A Zn atom (neighbours O at 1.97, 2.00 and 2.01 Å; nearest metal Ga at 2.65 Å; 1.93 Å from the defect) at an O vacancy with one H 4.2 Å away (charge 0; as H on metal; the missing O was bonded to 2 In and 1 Ga; the metals nearest to the vacant site are Ga at 1.9 Å, Zn at 1.9 Å, Zn at 2.3 Å, In at 3.1 Å and Ga at 3.8 Å) in amorphous In-Ga-Zn-O (In:Ga:Zn = 1:3:2) was studied in r2SCAN (remark: a learned potential made the glass; this form is never the stable one in HSE06), where its atomic s spin population ρs in the PAW sphere equals 0.051 electrons, its p contribution to the atom's net spin in its projector augmented-wave (PAW) sphere equals 0.042 electrons and its d-orbital spin population in the atom's PAW sphere equals 0.005 electrons.
Within HSE06 on r²SCAN geometries, an H atom (neighbours In at 1.76 Å (which has 4 O), Zn at 1.93 Å (3 O); nearest O at 2.67 and 2.92 Å) at an O vacancy holding one H (charge 0; as H on metal; the missing O was bonded to 1 In, 1 Ga and 1 Zn; nearest metals In at 2.1 Å, Zn at 2.1 Å, Ga at 3.0 Å, Ga at 3.5 Å and Zn at 3.7 Å) in low-density non-crystalline InGaZnO4 (mass density 4.75 g/cm³) (remark: a learned potential made the glass; this form is never the stable one in HSE06) is found to have an atomic s spin population ρs in the PAW sphere of 0.001 electrons.
An O atom (neighbours Ga at 1.84 Å (which has 2 O), Ga at 1.86 Å (4 O), In at 2.15 Å (6 O); 2.94 Å from the defect) at an O vacancy holding one H (charge 0; as H on metal; the missing O was bonded to 3 In and 1 Ga; nearest metals Ga at 1.7 Å, In at 2.2 Å, In at 2.7 Å, In at 2.8 Å and Ga at 3.5 Å) in amorphous InGaO_x (In/Ga = 1/1) was studied in LAK on r²SCAN geometries (remark: a learned potential made the glass; this form is never the stable one in HSE06), where its atomic s spin population ρs in the PAW sphere equals 0.008 electrons and its p contribution to the atom's net spin in its projector augmented-wave (PAW) sphere equals 0.050 electrons.
Within r2SCAN, an H atom (neighbours Ga at 1.61 Å (which has 3 O), Zn at 1.86 Å (3 O); nearest O at 2.65 and 2.72 Å) at an O vacancy holding one H (charge 0; as H on metal; the missing O was bonded to 2 Ga and 1 Zn; nearest metals Ga at 1.7 Å, Zn at 1.9 Å, Ga at 2.3 Å, Zn at 3.0 Å and In at 3.4 Å) in amorphous In-Ga-Zn oxide (In:Ga:Zn = 2:1:2) (remark: a learned potential made the glass; it may ionize in a larger cell; this form is never the stable one in HSE06) is found to have an atomic s spin population ρs in the PAW sphere of 0.019 electrons.
An O atom (neighbours Ga at 1.99 Å (which has 4 O), Zn at 2.09 Å (4 O), In at 2.17 Å (5 O), Ga at 2.24 Å (6 O), In at 2.58 Å (5 O); 2.97 Å from the defect) at an O vacancy holding one H (charge 0; as H on metal; the missing O was bonded to 1 In, 1 Ga and 1 Zn; nearest metals In at 1.9 Å, Ga at 1.9 Å, Zn at 2.3 Å, Ga at 3.5 Å and Ga at 3.7 Å) in amorphous In-Ga-Zn-O (In:Ga:Zn = 1:4:1) was studied in r2SCAN (remark: a learned potential made the glass; it may ionize in a larger cell; this form is never the stable one in HSE06), where its atomic s spin population ρs in the PAW sphere equals 0.014 electrons and its p contribution to the atom's net spin in its projector augmented-wave (PAW) sphere equals 0.049 electrons.
An O atom (neighbours Ga at 1.82 Å (which has 3 O), Zn at 1.93 Å (5 O), Zn at 1.94 Å (4 O); 2.26 Å from the defect) at an O vacancy holding one H (charge 0; as H on metal; the missing O was bonded to 2 Ga and 2 Zn; nearest metals Ga at 1.8 Å, Zn at 1.8 Å, Zn at 2.5 Å, Ga at 2.6 Å and Zn at 3.3 Å) in amorphous In-Ga-Zn-O (In:Ga:Zn = 1:1:4) was studied in r2SCAN (remark: a learned potential made the glass; it may ionize in a larger cell; this form is never the stable one in HSE06), where its atomic s spin population ρs in the PAW sphere equals 0.004 electrons and its p contribution to the atom's net spin in its projector augmented-wave (PAW) sphere equals 0.082 electrons.
Within HSE06 on r²SCAN geometries, a Ga atom (neighbours O at 1.87, 1.89 and 1.93 Å; nearest metal Ga at 2.98 Å; 3.31 Å from the defect) with the most spin in its sphere at an O vacancy holding one H (charge 0; as H on metal; the missing O was bonded to 2 Ga and 1 Zn; nearest metals Ga at 1.8 Å, Ga at 1.9 Å, Zn at 3.3 Å, Ga at 3.3 Å and Ga at 3.3 Å) in amorphous GaZnO_x (Ga/Zn = 2/1) (remark: a learned potential made the glass; the structure isn't a minimum in HSE06; it may ionize in a larger cell; this form is never the stable one in HSE06) is found to have an atomic s spin population ρs in the PAW sphere of 0.170 electrons, a p contribution to the atom's net spin in its projector augmented-wave (PAW) sphere of 0.099 electrons and a d-orbital spin population in the atom's PAW sphere of 0.007 electrons.
An H atom (neighbours Zn at 1.74 Å (which has 3 O), Zn at 1.80 Å (3 O), Ga at 2.15 Å (3 O); nearest O at 2.55 and 2.60 Å) at an O vacancy holding one H (charge 0; as H on metal; the missing O was bonded to 1 Ga and 2 Zn; nearest metals Ga at 1.6 Å, Zn at 1.9 Å, Zn at 1.9 Å, Zn at 2.9 Å and Ga at 3.2 Å) in amorphous GaZnO_x (Ga/Zn = 1/5) was studied in HSE06 on r²SCAN geometries (remark: a learned potential made the glass; it may ionize in a larger cell; this form is never the stable one in HSE06), where its atomic s spin population ρs in the PAW sphere equals 0.053 electrons.
An O atom (neighbours Ga at 1.86 Å (which has 4 O), Ga at 1.87 Å (3 O), In at 2.35 Å (5 O); 3.45 Å from the defect) at an O vacancy holding one H (charge 0; as H on metal; the missing O was bonded to 3 In; nearest metals In at 2.0 Å, In at 2.1 Å, Ga at 2.4 Å, In at 2.6 Å and Ga at 3.1 Å) in amorphous In-Ga-Zn-O (In:Ga:Zn = 2:3:1) was studied in LAK on r²SCAN geometries (remark: a learned potential made the glass; it may ionize in a larger cell; this form is never the stable one in HSE06), where its atomic s spin population ρs in the PAW sphere equals 0.006 electrons and its p contribution to the atom's net spin in its projector augmented-wave (PAW) sphere equals 0.090 electrons.
Within r2SCAN, an H atom (neighbours Zn at 1.65 Å (which has 3 O), In at 1.88 Å (5 O); nearest O at 2.44 and 2.66 Å) at an O vacancy with one H 2.7 Å away (charge 0; as H on metal; the missing O was bonded to 1 In and 3 Zn; the metals nearest to the vacant site are Zn at 1.9 Å, Zn at 2.0 Å, In at 2.2 Å, Zn at 2.2 Å and Zn at 3.1 Å) in amorphous In-Ga-Zn oxide (In:Ga:Zn = 5:1:6) (remark: a learned potential made the glass; it may ionize in a larger cell; this form is never the stable one in HSE06) is found to have an atomic s spin population ρs in the PAW sphere of 0.007 electrons.
An O atom (neighbours In at 2.06 Å (which has 5 O), In at 2.07 Å (5 O), In at 2.14 Å (5 O); 1.8 Å from the defect) at an O vacancy with one H 3.2 Å away (charge 0; as H on metal; the missing O was bonded to 4 In; the metals nearest to the vacant site are In at 1.9 Å, In at 2.0 Å, In at 2.4 Å, In at 3.8 Å and In at 3.8 Å) in amorphous InGaO_x (In/Ga = 3/1) was studied in LAK on r²SCAN geometries (remark: a learned potential made the glass; it may ionize in a larger cell; this form is never the stable one in HSE06), where its atomic s spin population ρs in the PAW sphere equals 0.006 electrons and its p contribution to the atom's net spin in its projector augmented-wave (PAW) sphere equals 0.035 electrons.
Within HSE06 on r²SCAN geometries, an O atom (neighbours Ga at 1.84 Å (which has 3 O), Ga at 1.94 Å (5 O), Zn at 2.12 Å (4 O); 2.99 Å from the defect) at an O vacancy (charge +1; the missing O was bonded to 3 Ga and 1 Zn; nearest metals Ga at 1.7 Å, Ga at 1.9 Å, Ga at 2.3 Å, Zn at 2.4 Å and Ga at 3.1 Å) in amorphous GaZnO_x (Ga/Zn = 1/2) (remark: a learned potential made the glass; this form is never the stable one in HSE06) is found to have an atomic s spin population ρs in the PAW sphere of 0.003 electrons and a p contribution to the atom's net spin in its projector augmented-wave (PAW) sphere of 0.052 electrons.